Calculated properties

| compound | symmetry | system | method | volume [Å³/atom] |
|---|---|---|---|---|
| ordered Ge0.5Si2.5N4 | I-4 | +1% equibiaxial strain in (110) | GFN1-xTB (tight binding) | 11 |